Computed values

tetragonal vanadium copper antimonide (VCuSb) [P4/nmm] | r²SCAN | highest spin moment in any atom-centred sphere: 1.37 Bohr magnetons
orthorhombic intermetallic Nb₅Rh [Cmmm] | r²SCAN | ⟨q_Bader⟩(Nb): 0.28 e | ⟨q_Bader⟩(Rh): -1.40 e
orthorhombic barium tin telluride (Ba₅Sn₂Te₂) [Cmce] | r2SCAN+rVV10 shifted to the HSE06 gap | computed offset of the absorption onset above the band gap: 0.02 eV | photon energy hν at the 10 per micron onset of direct absorption: 1.33 eV | 589 nm absorption coefficient due to k-conserving transitions: 35 per μm | theoretical maximum power conversion efficiency of a 0.5 μm thick solar cell from direct absorption: 25.8 %
orthorhombic yttrium iron gallium carbide (YFe₂GaC) [Cmcm] | r²SCAN | net spin moment: 0.00 Bohr magnetons per atom
rhombohedral lead europium iodide (Pb₃EuI₈) [R3̄m] | r2SCAN+rVV10 | computed minimum direct band gap: 0.44 eV | computed band gap in the presence of spin-orbit coupling: 0.00 eV
trigonal intermetallic LaYAu₂Ga₂ [P3̄m1] | r²SCAN | absorptive part of the interband relative permittivity at 3 eV: 7.8 | absorptive part of the interband relative permittivity at 5 eV: 9.3
monoclinic lanthanum magnesium tin oxide (La₂MgSnO₆) [P2₁/c] | HSE06 | computed E_gap: 5.78 eV
triclinic C₁₄H₂₆N₄O₁₀ [P1̄] | r2SCAN+rVV10 | ΔE_hull: 107 meV per atom | atomization energy per atom: 4.57 eV/atom | theoretical density: 1.55 g cm⁻³
Sc12Co6Ge [Im-3] | r²SCAN | distance between nearest cobalt atoms: 2.13 Å | nearest-neighbour bond length d(Sc–Co): 2.46 Å | nearest-neighbour bond length d(Sc–Ge): 3.15 Å
trigonal cesium lithium uranium chloride (Cs₃Li₂UCl₉) [P3̄m1] | r2SCAN+U | N_v at room temperature: 4e+20 per cm³ | spacing between the uppermost valence band and the next one of like spin: 0.06 eV | energy distance to the opposite-spin VBM: 0.65 eV
Au2Zn3Al [Cmcm] | r²SCAN | colour parameter L*: 78 | a* value: 0.00 | yellowness (b*): -3 | C* (CIELAB color): 3
cubic intermetallic ZrRuIrAl [F4̄3m] | r2SCAN shifted to the HSE06 gap | 589 nm absorption coefficient due to k-conserving transitions: 64 per μm | theoretical maximum power conversion efficiency of a 0.5 μm thick solar cell from direct absorption: 22.1 %
BaPbAl4O8 [Imm2] | r2SCAN shifted to the HSE06 gap + spin-orbit coupling | RI at 589 nm (along a): 1.84 | refractive index at 589 nm for light polarized along b: 1.84 | index of refraction along c at a wavelength of 589 nm: 1.85
cubic barium strontium silicide (BaSrSi) [F4̄3m] | r²SCAN | m*_DOS (electrons): 3.1 m₀ | N_C (300 K): 1.4e+20 per cm³ | energy difference between the first and second conduction bands: 1.26 eV | m_h*: 1.2 m₀ | valence band DOS mass: 5.8 m₀ | N_v at room temperature: 3.5e+20 per cm³
C16H14Cu2I2N4S2 [P21/c] | r2SCAN+rVV10 | effective mass of holes in the a direction: 0.97 m₀
tetragonal intermetallic FeCu₅Ga₂ [P4/mmm] | r²SCAN | unscreened free-carrier plasma energy ħω_p: 6.93 eV | minimum principal-axis bare plasma energy ħω_p,min: 6.41 eV | position of the lowest plasmon resonance: 15.32 eV | LSPR quality factor −ε′/ε″ (λ = 633 nm): 0.68 | solar absorptance at zero transmittance: 30 % | visible transmittance T_vis at a film thickness of 10 nm: 25 %
orthorhombic intermetallic Pd₈PtBi₂ [Immm] | r²SCAN | ⟨q_Bader⟩(Pd): -0.13 e | ⟨q_Bader⟩(Pt): -0.28 e | ⟨q_Bader⟩(Bi): 0.67 e
monoclinic intermetallic Ag₃Zn₆Al [P2₁/m] | r²SCAN | density of electronic states at ε_F: 0.24 per eV per atom
SrPd2InSn [P21/m] | r²SCAN | DOS at the Fermi level (SOC included): 0.55 per eV per atom
monoclinic NiSeO₂ [Pm] | r2SCAN+U | net spin moment: 0.00 Bohr magnetons per atom
tetragonal CaPd₂AsP [I4mm] | r²SCAN | σ_abs/V for a small spherical nanoparticle in water at λ = 400–700 nm: 18 μm²/μm³ | σ_abs/V for a small spherical nanoparticle in water at λ = 700–1350 nm: 10 μm²/μm³
cubic intermetallic TaW [Fd3̄m] | r²SCAN | electron occupation of the 5d subshell per tantalum atom: 4.1 | occupied Ta 5d band centre relative to E_F: -2.07 eV | electron occupation of the 5d subshell per tungsten atom: 4.9 | occupied W 5d band centre relative to E_F: -2.28 eV
monoclinic intermetallic Pd₆Pt₃Al [P2₁/m] | r²SCAN | Pd 4d projected DOS at the Fermi level (states/eV per Pd atom): 0.91 | Pt 5d projected DOS at the Fermi level (states/eV per Pt atom): 1.47 | Al 3p projected DOS at the Fermi level (states/eV per Al atom): 0.17
Na₂SO₄-III | r2SCAN + spin-orbit coupling | hole-band spin splitting: 0.00 meV | coefficient α of the SOC-induced valence-band spin splitting: 0.00 eV Å | conduction-band spin splitting: 0.00 meV | spin-splitting coefficient α for conduction electrons: 0.00 eV Å
C15H11NO2S6 [P-1] | r2SCAN+rVV10 | volume: 11.7 Å^3/atom
hexagonal hafnium manganese silicide (HfMn₆Si₆) [P6/mmm] | r²SCAN | ΔH_f: -0.43 eV/atom
CsBa2IO6 [R-3] | r2SCAN shifted to the HSE06 gap | n_∞: 1.81 | ε_inf: 3.28 | real refractive index (589 nm): 1.84 | optical anisotropy Δn in the long-wavelength limit: 0.007 | optical birefringence at 589 nm: 0.008 | Abbe number (ν_d): 45
HfAuSi [Cmcm] | r²SCAN | ρ × λ (worst axis): 38.8 ×10⁻¹⁶ Ω m²
tetragonal intermetallic PdPt₄Cu [P4/mmm] | r²SCAN | σ_abs/V for a small spherical nanoparticle in water at λ = 400–700 nm: 13 μm²/μm³ | σ_abs/V for a small spherical nanoparticle in water at λ = 700–1350 nm: 2.3 μm²/μm³
CaPt2GaAl [I-4m2] | r²SCAN | plasma energy: 5.97 eV | rms band velocity at the Fermi level: 8.06 ×10⁵ m/s | ρλ: 11.5 ×10⁻¹⁶ Ω m² | minimum plasma frequency: 4.59 eV | max. plasma freq.: 6.55 eV | figure of merit ρλ along the optimal transport axis: 9.33 ×10⁻¹⁶ Ω m²
monoclinic calcium palladium fluoride (CaPd₂F₈) [C2/m] | HSE06 | computed minimum direct band gap: 3.26 eV
rhombohedral NaClF₂ [R3̄m] | r²SCAN | ab-plane effective electron mass: 1.9 m₀ | c-axis electron effective mass: 0.54 m₀